formula  symmetry  case  functional  remark  result
interstitial H near the interface of nitrided SiO2 on 4H-SiC(11-20)  -  3.8 Å into the amorphous SiO2 from interface 2, bonded to 1 N at charge +1, bonded to 1 Si at charge -1  r²SCAN  one site in one model; its depth differs with its charge; the same calculation in HSE06 missed its lab check  effective correlation energy U_eff at charge state 0 -2.47 eV
amorphous SiO2 with an OH coverage of 4.1 nm⁻²  -  etch step (*O)SiF3 + HF(g) + HF(g) → *OH + HF(g) + SiF4(g) (HF breaking the last Si-O back bond, with a second HF as the proton's relay; once the site has reacted with 2 HF), site with one Si atom initially bonded to three F (1.56, 1.57, 1.57 Å) and one O (1.60 Å), 1.45 nm² surface cell  r2SCAN+rVV10  this method missed its lab check on barriers; a higher saddle may lie on the way; one patch of a glass that a learned potential made; one site of one small amorphous model; the surface is metastable, as it has a lower form  activation energy from the adsorbed state 0.89 eV; transition-state energy vs. reactants at infinite separation -0.19 eV; backward barrier from the adsorbed product state 0.71 eV
reaction Ni(PF3)4* → Ni(PF3)3* + PF3* on Al/Ni-terminated NiAl(110) precovered with 4.9 Al(CH3) per nm²  -  surface cell area 1.64 nm²  harmonic transition-state theory on r2SCAN+rVV10//rev-vdW-DF2  the same calculation in rev-vdW-DF2 missed its lab check on clean surfaces' barriers; any barrier to entering the layer is left out; only an estimate, as no saddle converged  log10 of the reactive uptake coefficient at 300 °C, excluding site blocking by the layer -5.2
Si(111), with one H on each top Si atom  -  etch step (*Si)Si(OH)3 + H2O(g) → *SiH + Si(OH)4(g) (H2O breaking the last Si-Si back bond), 1.15 nm² cell  ωB97M-V//r2SCAN+rVV10  not checked against measurements; the reference surface relaxed to a lower form  reactant adsorption energy before reaction (negative means binding) -0.47 eV; E_rxn, isolated reactants to isolated products -0.87 eV; energy of the adsorbed products relative to the separated reactants, before desorption -1.15 eV; product desorption energy 0.28 eV
β-silicon nitride  -  defect pair of a C substitutional on N and a P substitutional on Si, charge +1, spin 1/2, on the N site with 3 Si at a mean 1.73 Å, about Cs symmetry, nucleus: Si with 4 N at 1.73 to 1.75 Å, 3.4 Å from the atom with the most spin, mean of 2 alike  DD-PBE0 on HSE06 geometries  the isotropic part lacks core polarization  isotropic part of the ²⁹Si hyperfine tensor 2.31 MHz; A_dip(²⁹Si) (A∥ = A_iso + 2A_dip) -0.48 MHz
TiAlN2  I4_1/amd  Co substitutional on N, ordered alloy  r²SCAN  -  partial charge on cobalt from Bader analysis -2.01 e; Co site moment, m(Co) 0.0 μ_B; defect relaxation volume 10.5 Å³; shortest Co-Ti interatomic distance 2.04 Å; shortest Co-Al interatomic distance 2.24 Å
conversion of HBr + Sn(OH)2(CH3)(OSn(OH)2(CH3)) to SnBr(OH)2(CH3) + Sn(OH)3(CH3) in water  -  1 M in pure H2O, no dissociation, no explicit solvent waters  DLPNO-CCSD(T)/CBS//B3LYP-D4 plus ωB97M-V/SMD solvation  checked against only a few measurements  ΔG at 25 °C -78.7 kJ mol⁻¹
reaction Ru(PhEt)(chd)* → Ru(cyclo[CH2CHCHCHCHCH])(PhEt)* + H* on Ru(0001) precovered with 7.5 NH per nm²  -  1.59 nm² cell, PhEt: ethylbenzene, chd: 1,3-cyclohexadiene  harmonic transition-state theory on r2SCAN+rVV10//rev-vdW-DF2  the same calculation in rev-vdW-DF2 missed its lab check on clean surfaces' barriers; may be too fast, as any rise to the separated fragments isn't counted  log10 of the rate constant of the forward reaction in s⁻¹ at 200 °C 6.7; log10 of the rate constant of the forward reaction in s⁻¹ at 300 °C 7.7; log10 of the rate constant of the forward reaction in s⁻¹ at 400 °C 8.5